Task: estimate the MACE-MPA-0 (machine-learned potential) result for TiTa2V5C4 (No. 156) (biaxially strained by -4.5% in the (0001) plane).
Answer: energy relative to the unstrained structure 68.50 meV atom⁻¹ and average in-plane stress (σxx + σyy)/2 (tensile > 0) -22.06 GPa